First-principles data

HfTiZn$_{17}$ intermetallic (R3m) by r²SCAN → minimum Zn–Zn interatomic distance 2.44 Å, minimum Ti–Zn interatomic distance 2.89 Å, minimum Hf–Zn interatomic distance 2.97 Å